| crystal | symmetry | case | functional | remark | result |
|---|---|---|---|---|---|
| Ni3Si | Pm-3m | B migration by the interstitial mechanism, under 1 bar each of B2H6 and H2, as if the solution stayed dilute and no compound formed | r²SCAN + harmonic transition-state theory | not checked against measurements; beyond the dilute limit, so only a formal value | log₁₀ of the permeability Φ (atoms m⁻¹ s⁻¹) at 800 °C 17.0 |
| Nb | No. 229 | interstitial C diffusion, CH₄ and H₂ partial pressures of 1 bar each, dilute-solution approximation, compound formation neglected | r²SCAN + harmonic transition-state theory | this method missed its lab check on diffusivities; beyond the dilute limit, so only a formal value | log₁₀ of the permeability Φ (atoms m⁻¹ s⁻¹) at 100 °C 11.3; log₁₀ of the permeability Φ (atoms m⁻¹ s⁻¹) at 400 °C 18.7; log₁₀ of the permeability Φ (atoms m⁻¹ s⁻¹) at 800 °C 22.3 |
| IrO₂ | No. 136 | interstitial F diffusion, fastest diffusion direction [001], 1 bar F₂, dilute limit assumed, compound formation neglected | RPBE + harmonic transition-state theory on rescaled r²SCAN geometries and vibrations | not checked against measurements | log₁₀ of the permeability Φ (atoms m⁻¹ s⁻¹) at 100 °C -17.8; log₁₀ of the permeability Φ (atoms m⁻¹ s⁻¹) at 400 °C -1.7; log₁₀ of the permeability Φ (atoms m⁻¹ s⁻¹) at 800 °C 5.8 |
| TiAl3 | I4/mmm | N migration by the interstitial mechanism, in the fastest direction, within the (001) plane, under 1 bar each of NH3 and H2, as if the solution stayed dilute and no compound formed | RPBE + harmonic transition-state theory on rescaled r²SCAN geometries and vibrations | not checked against measurements; beyond the dilute limit, so only a formal value | log₁₀ of the permeability Φ (atoms m⁻¹ s⁻¹) at 100 °C 4.6; log₁₀ of the permeability Φ (atoms m⁻¹ s⁻¹) at 400 °C 13.1; log₁₀ of the permeability Φ (atoms m⁻¹ s⁻¹) at 800 °C 17.3 |
| Al₃Sc | No. 221 | interstitial B diffusion, B₂H₆ and H₂ partial pressures of 1 bar each, dilute-solution approximation, compound formation neglected | r²SCAN+rVV10 + harmonic transition-state theory on rescaled r²SCAN geometries and vibrations | not checked against measurements; beyond the dilute limit, so only a formal value | log₁₀ of the permeability Φ (atoms m⁻¹ s⁻¹) at 800 °C 13.3 |
| CuAl₂ | No. 140 | interstitial Cl diffusion, fastest diffusion direction [001], 1 bar Cl₂, dilute limit assumed, compound formation neglected | r²SCAN+rVV10 + harmonic transition-state theory on rescaled r²SCAN geometries and vibrations | not checked against measurements | log₁₀ of the permeability Φ (atoms m⁻¹ s⁻¹) at 100 °C -12.8; log₁₀ of the permeability Φ (atoms m⁻¹ s⁻¹) at 400 °C 0.8; log₁₀ of the permeability Φ (atoms m⁻¹ s⁻¹) at 800 °C 7.1 |
| W | Im-3m | S migration by the interstitial mechanism, under 1 bar each of H2S and H2, as if the solution stayed dilute and no compound formed | r²SCAN+rVV10 + harmonic transition-state theory on rescaled r²SCAN geometries and vibrations | not checked against measurements; the barrier differs much at the rougher settings that chose the path | log₁₀ of the permeability Φ (atoms m⁻¹ s⁻¹) at 100 °C -67.4; log₁₀ of the permeability Φ (atoms m⁻¹ s⁻¹) at 400 °C -28.8; log₁₀ of the permeability Φ (atoms m⁻¹ s⁻¹) at 800 °C -10.8 |
| RuSi | Pm-3m | H migration by the interstitial mechanism, no tunneling, under 1 bar of H2, as if the solution stayed dilute and no compound formed | RPBE + harmonic transition-state theory on rescaled r²SCAN geometries and vibrations | not checked against measurements; rough, as the barrier is comparable to kT | log₁₀ of the permeability Φ (atoms m⁻¹ s⁻¹) at 100 °C -7.7; log₁₀ of the permeability Φ (atoms m⁻¹ s⁻¹) at 400 °C 4.4; log₁₀ of the permeability Φ (atoms m⁻¹ s⁻¹) at 800 °C 10.0 |
| IrAl | No. 221 | interstitial F diffusion, exposed to F₂ at 1 bar, extrapolated from infinite dilution, ignoring compound formation | r²SCAN + harmonic transition-state theory | not checked against measurements; the real crystal is probably full of vacancies, unlike this ideal one | log₁₀ of the permeability Φ (atoms m⁻¹ s⁻¹) at 100 °C -15.2; log₁₀ of the permeability Φ (atoms m⁻¹ s⁻¹) at 400 °C -0.3; log₁₀ of the permeability Φ (atoms m⁻¹ s⁻¹) at 800 °C 6.6 |
| Ir | Fm-3m | Br migration by the interstitial mechanism, under 1 bar of Br2, as if the solution stayed dilute and no compound formed | r²SCAN + harmonic transition-state theory | not checked against measurements; the small cell strains the interstitial, raising its energy; the small cell strains the saddle, raising its energy | log₁₀ of the permeability Φ (atoms m⁻¹ s⁻¹) at 100 °C -149.9; log₁₀ of the permeability Φ (atoms m⁻¹ s⁻¹) at 400 °C -75.2; log₁₀ of the permeability Φ (atoms m⁻¹ s⁻¹) at 800 °C -40.5 |
| CoSi | No. 198 | interstitial O diffusion, H₂O and H₂ partial pressures of 1 bar each, dilute-solution approximation, compound formation neglected | r²SCAN+rVV10 + harmonic transition-state theory on rescaled r²SCAN geometries and vibrations | not checked against measurements | log₁₀ of the permeability Φ (atoms m⁻¹ s⁻¹) at 100 °C -41.2; log₁₀ of the permeability Φ (atoms m⁻¹ s⁻¹) at 400 °C -13.9; log₁₀ of the permeability Φ (atoms m⁻¹ s⁻¹) at 800 °C -1.1 |
| TaSi2 | P6222 | F migration by the interstitial mechanism, in the fastest direction, nearly isotropic, under 1 bar each of HF and H2, as if the solution stayed dilute and no compound formed | r²SCAN + harmonic transition-state theory | not checked against measurements | log₁₀ of the permeability Φ (atoms m⁻¹ s⁻¹) at 100 °C -40.1; log₁₀ of the permeability Φ (atoms m⁻¹ s⁻¹) at 400 °C -14.4; log₁₀ of the permeability Φ (atoms m⁻¹ s⁻¹) at 800 °C -2.3 |
| ZrN | Fm-3m | F migration by the interstitial mechanism, under 1 bar each of HF and H2, as if the solution stayed dilute and no compound formed | r²SCAN+rVV10 + harmonic transition-state theory on rescaled r²SCAN geometries and vibrations | not checked against measurements | log₁₀ of the permeability Φ (atoms m⁻¹ s⁻¹) at 100 °C -40.6; log₁₀ of the permeability Φ (atoms m⁻¹ s⁻¹) at 400 °C -14.7; log₁₀ of the permeability Φ (atoms m⁻¹ s⁻¹) at 800 °C -2.6 |
| TiSi2 | Cmcm | O migration by the interstitial mechanism, in the fastest direction, along [001], under 1 bar each of H2O and H2, as if the solution stayed dilute and no compound formed | r²SCAN + harmonic transition-state theory | not checked against measurements; reaching this path from the most stable site may cost more | log₁₀ of the permeability Φ (atoms m⁻¹ s⁻¹) at 100 °C -11.3; log₁₀ of the permeability Φ (atoms m⁻¹ s⁻¹) at 400 °C 2.7; log₁₀ of the permeability Φ (atoms m⁻¹ s⁻¹) at 800 °C 9.3 |
| TiAl | No. 123 | interstitial F diffusion, along [001], the fastest diffusion direction, p(HF) = p(H₂) = 1 bar, assuming a dilute solution and no compound formation | r²SCAN + harmonic transition-state theory | not checked against measurements; run without spin, though r2SCAN would give the crystal moments | log₁₀ of the permeability Φ (atoms m⁻¹ s⁻¹) at 100 °C -0.8; log₁₀ of the permeability Φ (atoms m⁻¹ s⁻¹) at 400 °C 7.7; log₁₀ of the permeability Φ (atoms m⁻¹ s⁻¹) at 800 °C 11.6 |
| NiSi | No. 62 | interstitial P diffusion, in its stable configuration P displaces Ni and occupies its site, along [010], where diffusion is fastest, PH₃ and H₂ partial pressures of 1 bar each, dilute limit assumed, compound formation neglected | RPBE + harmonic transition-state theory on rescaled r²SCAN geometries and vibrations | not checked against measurements; one saddle of the network is mostly a move of host atoms, with an assumed prefactor; reaching this path from the most stable site may cost more | log₁₀ of the permeability Φ (atoms m⁻¹ s⁻¹) at 100 °C -32.6; log₁₀ of the permeability Φ (atoms m⁻¹ s⁻¹) at 400 °C -8.0; log₁₀ of the permeability Φ (atoms m⁻¹ s⁻¹) at 800 °C 3.7 |
| TiB₂ | No. 191 | interstitial O diffusion, direction of maximum diffusivity, lying in (001), in 1 bar H₂O + 1 bar H₂, extrapolated from the dilute limit ignoring compound formation | RPBE + harmonic transition-state theory on rescaled r²SCAN geometries and vibrations | not checked against measurements | log₁₀ of the permeability Φ (atoms m⁻¹ s⁻¹) at 100 °C -57.6; log₁₀ of the permeability Φ (atoms m⁻¹ s⁻¹) at 400 °C -23.1; log₁₀ of the permeability Φ (atoms m⁻¹ s⁻¹) at 800 °C -6.9 |
| Ti₂N | No. 136 | interstitial F diffusion, fastest diffusion direction [001], 1 bar F₂, dilute limit assumed, compound formation neglected | r²SCAN + harmonic transition-state theory | not checked against measurements; beyond the dilute limit, so only a formal value | log₁₀ of the permeability Φ (atoms m⁻¹ s⁻¹) at 100 °C 53.9; log₁₀ of the permeability Φ (atoms m⁻¹ s⁻¹) at 400 °C 37.7; log₁₀ of the permeability Φ (atoms m⁻¹ s⁻¹) at 800 °C 30.3 |
| TiSi | No. 62 | interstitial N diffusion, fastest diffusion direction [010], 1 bar N₂, dilute limit assumed, compound formation neglected | PBEsol + harmonic transition-state theory on rescaled r²SCAN geometries and vibrations | not checked against measurements | log₁₀ of the permeability Φ (atoms m⁻¹ s⁻¹) at 100 °C -1.1; log₁₀ of the permeability Φ (atoms m⁻¹ s⁻¹) at 400 °C 7.4; log₁₀ of the permeability Φ (atoms m⁻¹ s⁻¹) at 800 °C 11.4 |
| OsAl | Pm-3m | F migration by the interstitial mechanism, under 1 bar of F2, as if the solution stayed dilute and no compound formed | PBEsol + harmonic transition-state theory on rescaled r²SCAN geometries and vibrations | not checked against measurements | log₁₀ of the permeability Φ (atoms m⁻¹ s⁻¹) at 100 °C -6.3; log₁₀ of the permeability Φ (atoms m⁻¹ s⁻¹) at 400 °C 4.7; log₁₀ of the permeability Φ (atoms m⁻¹ s⁻¹) at 800 °C 9.8 |
| Co | Fm-3m | H migration by the interstitial mechanism, ferromagnetic, no tunneling, under 1 bar of H2, as if the solution stayed dilute and no compound formed | RPBE + harmonic transition-state theory | this method missed its lab check on activation energies | log₁₀ of the permeability Φ (atoms m⁻¹ s⁻¹) at 100 °C 9.0; log₁₀ of the permeability Φ (atoms m⁻¹ s⁻¹) at 400 °C 13.6; log₁₀ of the permeability Φ (atoms m⁻¹ s⁻¹) at 800 °C 15.8 |
| NiAl | No. 221 | interstitial O diffusion, H₂O and H₂ partial pressures of 1 bar each, dilute-solution approximation, compound formation neglected | r²SCAN + harmonic transition-state theory | not checked against measurements; rough, as the barrier is comparable to kT | log₁₀ of the permeability Φ (atoms m⁻¹ s⁻¹) at 100 °C -4.1; log₁₀ of the permeability Φ (atoms m⁻¹ s⁻¹) at 400 °C 6.7; log₁₀ of the permeability Φ (atoms m⁻¹ s⁻¹) at 800 °C 11.9 |
| CoAl | No. 221 | interstitial S diffusion, exposed to S₂ at 1 bar, extrapolated from infinite dilution, ignoring compound formation | RPBE + harmonic transition-state theory on rescaled r²SCAN geometries and vibrations | not checked against measurements; run without spin, though r2SCAN would give the crystal moments; the small cell strains the interstitial, raising its energy; the small cell strains the saddle, raising its energy | log₁₀ of the permeability Φ (atoms m⁻¹ s⁻¹) at 100 °C -53.3; log₁₀ of the permeability Φ (atoms m⁻¹ s⁻¹) at 400 °C -21.8; log₁₀ of the permeability Φ (atoms m⁻¹ s⁻¹) at 800 °C -7.1 |
| RuAl | No. 221 | interstitial B diffusion, B₂H₆ and H₂ partial pressures of 1 bar each, dilute-solution approximation, compound formation neglected | r²SCAN+rVV10 + harmonic transition-state theory on rescaled r²SCAN geometries and vibrations | not checked against measurements | log₁₀ of the permeability Φ (atoms m⁻¹ s⁻¹) at 100 °C -0.4 |
| AuAl₂ | No. 225 | interstitial H diffusion, H₂ pressure of 1 bar, dilute-solution approximation, neglecting tunneling and compound formation | RPBE + harmonic transition-state theory on rescaled r²SCAN geometries and vibrations | not checked against measurements; rough, as the barrier is comparable to kT | log₁₀ of the permeability Φ (atoms m⁻¹ s⁻¹) at 100 °C 2.5; log₁₀ of the permeability Φ (atoms m⁻¹ s⁻¹) at 400 °C 9.8; log₁₀ of the permeability Φ (atoms m⁻¹ s⁻¹) at 800 °C 13.2 |
| Rh | Fm-3m | C migration by the interstitial mechanism, under 1 bar each of CH4 and H2, as if the solution stayed dilute and no compound formed | r²SCAN + harmonic transition-state theory | this method missed its lab check on diffusivities | log₁₀ of the permeability Φ (atoms m⁻¹ s⁻¹) at 100 °C -20.1; log₁₀ of the permeability Φ (atoms m⁻¹ s⁻¹) at 400 °C 1.3; log₁₀ of the permeability Φ (atoms m⁻¹ s⁻¹) at 800 °C 11.5 |
| Pt | No. 225 | interstitial Cl diffusion, exposed to Cl₂ at 1 bar, extrapolated from infinite dilution, ignoring compound formation | RPBE + harmonic transition-state theory on rescaled r²SCAN geometries and vibrations | not checked against measurements; run without spin, though r2SCAN would give the crystal moments; the small cell strains the interstitial, raising its energy; the small cell strains the saddle, raising its energy | log₁₀ of the permeability Φ (atoms m⁻¹ s⁻¹) at 100 °C -66.5; log₁₀ of the permeability Φ (atoms m⁻¹ s⁻¹) at 400 °C -29.0; log₁₀ of the permeability Φ (atoms m⁻¹ s⁻¹) at 800 °C -11.5 |
| TaC | No. 225 | interstitial Cl diffusion, at rest Cl takes a site of C and pushes that atom out, under 1 bar of Cl2, as if the solution stayed dilute and no compound formed | r²SCAN+rVV10 + harmonic transition-state theory on rescaled r²SCAN geometries and vibrations | not checked against measurements; the small cell strains the interstitial, raising its energy; the small cell strains the saddle, raising its energy; a lower path may have been missed | log₁₀ of the permeability Φ (atoms m⁻¹ s⁻¹) at 100 °C -140.2; log₁₀ of the permeability Φ (atoms m⁻¹ s⁻¹) at 400 °C -69.9; log₁₀ of the permeability Φ (atoms m⁻¹ s⁻¹) at 800 °C -37.3 |
| PtAl₂ | No. 225 | interstitial O diffusion, H₂O and H₂ partial pressures of 1 bar each, dilute-solution approximation, compound formation neglected | r²SCAN + harmonic transition-state theory | not checked against measurements; a lower, broken-up form of the interstitial isn't counted | log₁₀ of the permeability Φ (atoms m⁻¹ s⁻¹) at 100 °C 9.3; log₁₀ of the permeability Φ (atoms m⁻¹ s⁻¹) at 400 °C 14.3; log₁₀ of the permeability Φ (atoms m⁻¹ s⁻¹) at 800 °C 16.8 |
| TaN | No. 189 | interstitial O diffusion, oxygen substitutes for and ejects a lattice nitrogen atom during migration, along [001], where diffusion is fastest, exposed to H₂O and H₂ at 1 bar each, hypothetical dilute solid solution with no compound formed | RPBE + harmonic transition-state theory on rescaled r²SCAN geometries and vibrations | not checked against measurements; a lower path may have been missed | log₁₀ of the permeability Φ (atoms m⁻¹ s⁻¹) at 100 °C -46.5; log₁₀ of the permeability Φ (atoms m⁻¹ s⁻¹) at 400 °C -16.5; log₁₀ of the permeability Φ (atoms m⁻¹ s⁻¹) at 800 °C -2.4 |
| HfC | No. 225 | interstitial H diffusion, H₂ pressure of 1 bar, dilute-solution approximation, neglecting tunneling and compound formation | r²SCAN+rVV10 + harmonic transition-state theory on rescaled r²SCAN geometries and vibrations | not checked against measurements | log₁₀ of the permeability Φ (atoms m⁻¹ s⁻¹) at 100 °C -0.9; log₁₀ of the permeability Φ (atoms m⁻¹ s⁻¹) at 400 °C 7.9; log₁₀ of the permeability Φ (atoms m⁻¹ s⁻¹) at 800 °C 12.0 |
| RhAl | No. 221 | interstitial F diffusion, exposed to F₂ at 1 bar, extrapolated from infinite dilution, ignoring compound formation | RPBE + harmonic transition-state theory on rescaled r²SCAN geometries and vibrations | not checked against measurements | log₁₀ of the permeability Φ (atoms m⁻¹ s⁻¹) at 100 °C -4.0; log₁₀ of the permeability Φ (atoms m⁻¹ s⁻¹) at 400 °C 5.9; log₁₀ of the permeability Φ (atoms m⁻¹ s⁻¹) at 800 °C 10.5 |